* Pb$_{2}$SnF$_{8}$ (C2/m, monoclinic): GGA-PBEsol bulk modulus 48 GPa
* Mg$_{7}$Sn (Fm-3m, cubic): SOGGA bulk modulus 42 GPa